PdPt4 (Immm)
functional: r²SCAN
absorptive part of the interband relative permittivity at 0.5 eV: 121
absorptive part of the interband relative permittivity at 0.75 eV: 70
absorptive part of the interband relative permittivity at 1 eV: 49
absorptive part of the interband relative permittivity at 1.25 eV: 38
absorptive part of the interband relative permittivity at 1.5 eV: 31
absorptive part of the interband relative permittivity at 2 eV: 21

SrMg4In15 (P4/mmm)
functional: r²SCAN
absorptive part of the interband relative permittivity at 3 eV: 5.2
absorptive part of the interband relative permittivity at 5 eV: 1.4